First-principles data

The etch step (*O)3SiF + HF(g) + H2O(g) → (*O)2SiF2 + *OH + H2O(g) (HF breaking the Si-O back bond, with H2O as the proton's relay) on OH-terminated α-cristobalite SiO2(101) (4.9 single silanols/nm²) (1.63 nm^2 surface supercell) was studied in ωB97M-V//r²SCAN+rVV10 with a CCSD(T) cluster correction (remark: not checked against measurements; a better way to the gas may need less), where its energy to desorb the gaseous product equals 0.50 eV. Within r²SCAN+rVV10, the reaction H* + H* → H2(g) (recombinative desorption; both atoms leave one Ge atom) with both atoms from the first of two neighbouring top atoms that aren't dimerised (GeH-H and GeH-H) on H/Ge(001)-(2×1) with ε∥ = +1.5% (periodic surface cell, 2.64 nm²) (remark: not checked against measurements; includes a rearrangement after desorption) is found to have a desorption energy of the volatile product of -0.08 eV. Within RPBE//r²SCAN+rVV10, the etch step *Hf + *OH + HF(g) → *Hf-F + H2O(g) (HF turning OH into H2O; once the site has reacted with 1 HF) on bare monoclinic HfO2(001) (1.06 nm² cell) (remark: not checked against measurements; a better way to the gas may need less; the surface is metastable, as it has a lower form) is found to have an energy to desorb the gaseous product of 1.05 eV. Within rev-vdW-DF2//r²SCAN+rVV10, the reaction N-H* + ZrCp(NMe2)3 → N-Zr(C5H5)(NMe2)2* + HNMe2 (first ligand exchange) on β-Si3N4(0001) surface with 6.0 NH2/nm² and 6.0 NH/nm² (periodic surface cell, 1.50 nm²) (remark: not checked against measurements; includes a rearrangement after desorption) is found to have a desorption energy of the volatile product of -0.46 eV.